DFT results

HSE06 on r2SCAN geometries run on amorphous InGaO_x (In/Ga = 3/1), O atom (bonded to 3 In and 1 Ga at 1.93 to 2.27 Å), defect-free, quenched sample 8 (remark: such values missed their lab check; a learned potential made the glass) finished: oxygen-17 quadrupolar coupling C_Q = 1.56 MHz
HSE06 on r2SCAN geometries run on amorphous InGaZnO4, O atom (bonded to 2 In, 1 Ga and 1 Zn; 2.82 Å from the defect) at an O vacancy with one H 2.7 Å away (charge -1; as H on metal; the missing O was bonded to 1 In and 2 Zn; the metals nearest to the vacant site are Zn at 1.2 Å, Zn at 1.8 Å, In at 2.3 Å, Ga at 2.9 Å and Ga at 2.9 Å) (remark: such values missed their lab check; a learned potential made the glass; metals trap two of the electrons, and in HSE06 such forms are almost never as stable as charge +1) finished: oxygen-17 quadrupolar coupling C_Q = -1.83 MHz
HSE06 on r2SCAN geometries run on amorphous InGaZnO_x (In/Ga/Zn molar ratio 4/1/1), O atom (bonded to 4 In at 2.15 to 2.18 Å), defect-free, quenched sample 6 (remark: such values missed their lab check; a learned potential made the glass) finished: oxygen-17 quadrupolar coupling C_Q = 2.46 MHz
LAK on r2SCAN geometries run on amorphous InGaO_x (In/Ga = 2/1), O atom (bonded to 4 In; 3.49 Å from the defect) at interstitial H (charge -1; as a hydroxyl; nearest metals In at 2.8 Å, In at 2.9 Å, Ga at 2.9 Å, In at 3.0 Å and In at 3.1 Å) (remark: such values missed their lab check; a learned potential made the glass; metals trap two of the electrons, and in HSE06 such forms are almost never as stable as charge +1; includes a lasting rearrangement of the glass; the sign means little, as η is near 1) finished: oxygen-17 quadrupolar coupling C_Q = 1.60 MHz
HSE06 on r2SCAN geometries run on amorphous InGaZnO_x (In/Ga/Zn molar ratio 2/1/2), O atom (bonded to 2 In, 1 Ga and 1 Zn; 3.52 Å from the defect) at interstitial H (charge -1; as H on metal; nearest metals Ga at 1.6 Å, Ga at 1.9 Å, Zn at 3.1 Å, In at 3.1 Å and Ga at 3.4 Å) (remark: such values missed their lab check; a learned potential made the glass; usually not the lowest form at this charge; includes a lasting rearrangement of the glass) finished: oxygen-17 quadrupolar coupling C_Q = 2.71 MHz
HSE06 on r2SCAN geometries run on amorphous In-Ga-Zn oxide (In:Ga:Zn = 3:2:1), O atom (bonded to 3 In and 1 Ga; 3.07 Å from the defect) at an O vacancy holding one H (charge -1; as H on metal; the missing O was bonded to 3 In; nearest metals In at 1.9 Å, In at 2.0 Å, In at 2.4 Å, In at 3.0 Å and Ga at 3.5 Å) (remark: such values missed their lab check; a learned potential made the glass; metals trap two of the electrons, and in HSE06 such forms are almost never as stable as charge +1) finished: oxygen-17 quadrupolar coupling C_Q = 1.66 MHz
HSE06 on r2SCAN geometries run on amorphous In-Zn oxide (In:Zn = 1:5), O atom (bonded to 4 Zn; 3.33 Å from the defect) (the lower in coupling of 2 such) at an O vacancy (charge 0; the missing O was bonded to 1 In and 3 Zn; nearest metals Zn at 1.7 Å, Zn at 1.7 Å, Zn at 1.7 Å, In at 2.5 Å and In at 3.4 Å) (remark: such values missed their lab check; a learned potential made the glass) finished: oxygen-17 quadrupolar coupling C_Q = 1.05 MHz
DFT (r2SCAN) run on amorphous In-Ga-Zn oxide (In:Ga:Zn = 1:2:1), O atom (bonded to 2 In and 2 Ga; 2.73 Å from the defect) at an O vacancy with two H 2.2 and 4.7 Å away (charge +2; as one H on metal and a hydroxyl; the missing O was bonded to 2 In, 1 Ga and 1 Zn; the metals nearest to the vacant site are Zn at 2.0 Å, Ga at 2.1 Å, In at 2.5 Å, In at 2.9 Å and Ga at 3.2 Å) (remark: such values missed their lab check; a learned potential made the glass) finished: oxygen-17 quadrupolar coupling C_Q = -2.51 MHz, asymmetry η_Q of the quadrupole coupling tensor = 0.81
LAK on r2SCAN geometries run on amorphous InGaZnO_x (In/Ga/Zn molar ratio 3/1/1), O atom (bonded to 3 In and 1 Zn; 3.68 Å from the defect) at interstitial H (charge +1; as a hydroxyl; nearest metals Ga at 2.4 Å, In at 2.6 Å, Ga at 2.6 Å, In at 2.9 Å and In at 2.9 Å) (remark: such values missed their lab check; a learned potential made the glass) finished: oxygen-17 quadrupolar coupling C_Q = 3.54 MHz
DFT (r2SCAN) run on amorphous Ga-Zn oxide (Ga:Zn = 1:1), O atom (bonded to 1 Ga and 3 Zn; 3.33 Å from the defect) at interstitial H (charge +1; as a hydroxyl; nearest metals Zn at 2.5 Å, Ga at 2.5 Å, Ga at 2.5 Å, Ga at 2.6 Å and Zn at 2.8 Å) (remark: such values missed their lab check; a learned potential made the glass; includes a lasting rearrangement of the glass) finished: oxygen-17 quadrupolar coupling C_Q = -3.29 MHz, asymmetry η_Q of the quadrupole coupling tensor = 0.41
DFT (r2SCAN) run on amorphous In-Ga-Zn oxide (In:Ga:Zn = 1:4:1), O atom (bonded to 1 In and 2 Ga; 3.40 Å from the defect) at an O vacancy holding one H (charge +1; as H on metal; the missing O was bonded to 2 Ga and 1 Zn; nearest metals Zn at 1.6 Å, Ga at 1.7 Å, Ga at 3.1 Å, Ga at 3.1 Å and Ga at 3.3 Å) (remark: such values missed their lab check; a learned potential made the glass) finished: oxygen-17 quadrupolar coupling C_Q = 3.64 MHz, asymmetry η_Q of the quadrupole coupling tensor = 0.69
HSE06 on r2SCAN geometries run on amorphous Ga2O3, O atom (bonded to 3 Ga; 3.35 Å from the defect) at interstitial H (charge +1; as a hydroxyl; nearest metals Ga at 2.4 Å, Ga at 2.5 Å, Ga at 2.5 Å, Ga at 2.6 Å and Ga at 3.0 Å) (remark: such values missed their lab check; a learned potential made the glass) finished: oxygen-17 quadrupolar coupling C_Q = 6.40 MHz
LAK on r2SCAN geometries run on amorphous In-Zn oxide (In:Zn = 1:2), O atom (bonded to 1 In and 3 Zn; 3.62 Å from the defect) at interstitial H (charge +1; as a hydroxyl; nearest metals Zn at 2.5 Å, Zn at 2.6 Å, Zn at 2.6 Å, Zn at 2.7 Å and Zn at 2.9 Å) (remark: such values missed their lab check; a learned potential made the glass) finished: oxygen-17 quadrupolar coupling C_Q = -1.91 MHz
DFT (r2SCAN) run on amorphous InGaZnO_x (In/Ga/Zn molar ratio 10/1/1), O atom (bonded to 4 In; to 3 In without the defect; 3.27 Å from the defect) at an O vacancy (charge 0; the missing O was bonded to 2 In and 1 Ga; nearest metals In at 1.7 Å, Ga at 1.8 Å, In at 2.6 Å, Zn at 3.7 Å and Ga at 3.8 Å) (remark: such values missed their lab check; a learned potential made the glass) finished: oxygen-17 quadrupolar coupling C_Q = 5.61 MHz, asymmetry η_Q of the quadrupole coupling tensor = 0.56
LAK on r2SCAN geometries run on amorphous GaZnO_x (Ga/Zn = 5/1), O atom (bonded to 3 Ga; 2.87 Å from the defect) at interstitial H (charge +1; as a hydroxyl; nearest metals Ga at 2.5 Å, Ga at 2.6 Å, Ga at 3.1 Å, Ga at 3.4 Å and Ga at 3.5 Å) (remark: such values missed their lab check; a learned potential made the glass) finished: oxygen-17 quadrupolar coupling C_Q = 5.12 MHz
HSE06 on r2SCAN geometries run on amorphous InGaZnO_x (In/Ga/Zn molar ratio 1/3/6), O atom (bonded to 1 Ga and 3 Zn; 3.85 Å from the defect) at an O vacancy (charge +2; the missing O was bonded to 1 Ga and 2 Zn; nearest metals Zn at 2.3 Å, Zn at 2.4 Å, Zn at 2.9 Å, Ga at 3.0 Å and Ga at 3.1 Å) (remark: such values missed their lab check; a learned potential made the glass; includes a lasting rearrangement of the glass) finished: oxygen-17 quadrupolar coupling C_Q = -2.88 MHz
LAK on r2SCAN geometries run on amorphous InGaZnO_x (In/Ga/Zn molar ratio 1/1/4), O atom (bonded to 1 Ga and 2 Zn; to 1 Ga and 3 Zn without the defect; 3.80 Å from the defect) at interstitial H (charge -1; as a hydroxyl; nearest metals Zn at 2.5 Å, Zn at 2.5 Å, In at 2.7 Å, Zn at 2.7 Å and Zn at 2.8 Å) (remark: such values missed their lab check; a learned potential made the glass; metals trap two of the electrons, and in HSE06 such forms are almost never as stable as charge +1; includes a lasting rearrangement of the glass) finished: oxygen-17 quadrupolar coupling C_Q = -4.39 MHz
HSE06 on r2SCAN geometries run on amorphous InGaZnO_x (In/Ga/Zn molar ratio 3/1/2), O atom (neighbours Ga at 1.88 Å (which has 5 O), Zn at 2.07 Å (5 O), In at 2.08 Å (5 O), Zn at 2.27 Å (5 O); 3.16 Å from the defect) at an O vacancy (charge +2; the missing O was bonded to 3 In; nearest metals In at 2.5 Å, In at 2.6 Å, In at 3.0 Å, Zn at 3.2 Å and Zn at 3.4 Å) (remark: such values missed their lab check; a learned potential made the glass) finished: oxygen-17 quadrupolar coupling C_Q = 3.62 MHz, asymmetry η_Q of the quadrupole coupling tensor = 0.84
HSE06 on r2SCAN geometries run on amorphous InZnO_x (In/Zn = 5/1), O atom (bonded to 3 In and 1 Zn; 3.41 Å from the defect) at an O vacancy holding two H (charge 0; as two H on metals; the missing O was bonded to 3 In; nearest metals In at 2.0 Å, In at 2.1 Å, In at 2.2 Å, In at 3.3 Å and Zn at 3.3 Å) (remark: such values missed their lab check; a learned potential made the glass) finished: oxygen-17 quadrupolar coupling C_Q = 2.29 MHz
HSE06 on r2SCAN geometries run on amorphous InGaZnO_x (In/Ga/Zn molar ratio 2/1/3), O atom (bonded to 2 In and 2 Zn at 1.94 to 2.47 Å), defect-free, quenched sample 6 (remark: such values missed their lab check; a learned potential made the glass) finished: oxygen-17 quadrupolar coupling C_Q = -2.99 MHz
LAK on r2SCAN geometries run on amorphous InZnO_x (In/Zn = 1/3), O atom (bonded to 1 In and 3 Zn; 2.41 Å from the defect) at an O vacancy with one H 3.2 Å away (charge -1; as H on metal; the missing O was bonded to 4 Zn; the metals nearest to the vacant site are Zn at 1.5 Å, Zn at 1.6 Å, Zn at 2.0 Å, Zn at 2.7 Å and Zn at 3.2 Å) (remark: such values missed their lab check; a learned potential made the glass; it may ionize in a larger cell; metals trap two of the electrons, and in HSE06 such forms are almost never as stable as charge +1) finished: oxygen-17 quadrupolar coupling C_Q = -1.95 MHz
LAK on r2SCAN geometries run on amorphous InGaZnO_x (In/Ga/Zn molar ratio 5/1/6), O atom (bonded to 3 In and 1 Zn; 3.84 Å from the defect) at an O vacancy with one H 3.3 Å away (charge -1; as H on metal; the missing O was bonded to 2 In and 2 Zn; the metals nearest to the vacant site are In at 1.6 Å, Zn at 1.8 Å, Zn at 2.0 Å, Zn at 2.3 Å and Zn at 3.6 Å) (remark: such values missed their lab check; a learned potential made the glass; it may ionize in a larger cell; metals trap two of the electrons, and in HSE06 such forms are almost never as stable as charge +1) finished: oxygen-17 quadrupolar coupling C_Q = 1.81 MHz
DFT (r2SCAN) run on amorphous InGaZnO_x (In/Ga/Zn molar ratio 2/3/1), O atom (bonded to 2 In and 1 Ga at 1.81 to 2.18 Å), defect-free, quenched sample 7 (remark: such values missed their lab check; a learned potential made the glass) finished: oxygen-17 quadrupolar coupling C_Q = 4.60 MHz, asymmetry η_Q of the quadrupole coupling tensor = 0.71
LAK on r2SCAN geometries run on amorphous InZnO_x (In/Zn = 2/1), O atom (bonded to 4 In; to 3 In without the defect; 2.58 Å from the defect) at an O vacancy holding two H (charge 0; as two H on metals; the missing O was bonded to 3 In and 1 Zn; nearest metals In at 2.0 Å, In at 2.1 Å, In at 2.4 Å, Zn at 2.7 Å and In at 3.3 Å) (remark: such values missed their lab check; a learned potential made the glass) finished: oxygen-17 quadrupolar coupling C_Q = 2.37 MHz
DFT (r2SCAN) run on amorphous In-Ga-Zn oxide (In:Ga:Zn = 1:1:2), O atom (bonded to 2 Ga and 1 Zn; 2.95 Å from the defect) at an O vacancy holding one H (charge -1; as H on metal; the missing O was bonded to 1 In, 1 Ga and 1 Zn; nearest metals Ga at 1.7 Å, In at 2.2 Å, Zn at 2.4 Å, Zn at 3.1 Å and Zn at 3.2 Å) (remark: such values missed their lab check; a learned potential made the glass; it may ionize in a larger cell; metals trap two of the electrons, and in HSE06 such forms are almost never as stable as charge +1) finished: oxygen-17 quadrupolar coupling C_Q = 4.44 MHz, asymmetry η_Q of the quadrupole coupling tensor = 0.38
HSE06 on r2SCAN geometries run on amorphous In-Zn oxide (In:Zn = 1:1), O atom (bonded to 1 In and 2 Zn at 1.87 to 2.04 Å), defect-free, quenched sample 7 (remark: such values missed their lab check; a learned potential made the glass) finished: oxygen-17 quadrupolar coupling C_Q = 3.71 MHz
DFT (r2SCAN) run on amorphous In2O3, O atom (bonded to 4 In; 3.58 Å from the defect) at an O vacancy (charge 0; the missing O was bonded to 4 In; nearest metals In at 1.8 Å, In at 1.9 Å, In at 2.2 Å, In at 2.9 Å and In at 3.5 Å) (remark: such values missed their lab check; a learned potential made the glass; it may ionize in a larger cell) finished: oxygen-17 quadrupolar coupling C_Q = 5.10 MHz, asymmetry η_Q of the quadrupole coupling tensor = 0.34
LAK on r2SCAN geometries run on amorphous InGaZnO_x (In/Ga/Zn molar ratio 1/3/2), O atom (of a hydroxyl; neighbours Ga at 1.88 Å (which has 5 O), Zn at 2.10 Å (5 O); H at 0.971 Å; 0.97 Å from the defect) at an O vacancy holding two H (charge +2; as one H on metal and a hydroxyl; the missing O was bonded to 1 Ga and 3 Zn; nearest metals Zn at 1.8 Å, Zn at 1.9 Å, Ga at 2.2 Å, Zn at 2.9 Å and Ga at 3.3 Å) (remark: such values missed their lab check; a learned potential made the glass) finished: oxygen-17 quadrupolar coupling C_Q = -6.72 MHz, asymmetry η_Q of the quadrupole coupling tensor = 0.69
DFT (r2SCAN) run on amorphous GaZnO_x (Ga/Zn = 1/2), O atom (of a hydroxyl; neighbours Zn at 1.93 Å (which has 4 O), Zn at 1.97 Å (3 O); H at 0.971 Å; 0.97 Å from the defect) at interstitial H (charge -1; as a hydroxyl; nearest metals Zn at 2.4 Å, Zn at 2.5 Å, Zn at 2.6 Å, Zn at 2.6 Å and Ga at 3.2 Å) (remark: such values missed their lab check; a learned potential made the glass; metals trap two of the electrons, and in HSE06 such forms are almost never as stable as charge +1; includes a lasting rearrangement of the glass) finished: oxygen-17 quadrupolar coupling C_Q = -6.66 MHz, asymmetry η_Q of the quadrupole coupling tensor = 0.36
DFT (r2SCAN) run on amorphous GaZnO_x (Ga/Zn = 2/1), O atom (bonded to 1 Ga and 2 Zn; 3.22 Å from the defect) at an O vacancy (charge +2; the missing O was bonded to 2 Ga and 1 Zn; nearest metals Zn at 2.2 Å, Ga at 2.7 Å, Ga at 3.3 Å, Ga at 3.5 Å and Zn at 3.5 Å) (remark: such values missed their lab check; a learned potential made the glass) finished: oxygen-17 quadrupolar coupling C_Q = 5.70 MHz, asymmetry η_Q of the quadrupole coupling tensor = 0.45
DFT (r2SCAN) run on amorphous In-Ga oxide (In:Ga = 1:5), O atom (bonded to 3 Ga; 2.74 Å from the defect) at an O vacancy (charge +2; the missing O was bonded to 3 Ga; nearest metals Ga at 2.2 Å, Ga at 2.6 Å, Ga at 2.9 Å, Ga at 3.1 Å and Ga at 3.1 Å) (remark: such values missed their lab check; a learned potential made the glass) finished: oxygen-17 quadrupolar coupling C_Q = 7.01 MHz, asymmetry η_Q of the quadrupole coupling tensor = 0.24
LAK on r2SCAN geometries run on amorphous InGaO_x (In/Ga = 1/2), O atom (bonded to 1 In and 2 Ga; 2.90 Å from the defect) (the lower in coupling of 2 such) at an O vacancy holding two H (charge 0; as two H on metals; the missing O was bonded to 2 In and 1 Ga; nearest metals Ga at 1.9 Å, Ga at 2.7 Å, In at 2.9 Å, Ga at 3.2 Å and In at 3.3 Å) (remark: such values missed their lab check; a learned potential made the glass) finished: oxygen-17 quadrupolar coupling C_Q = 4.19 MHz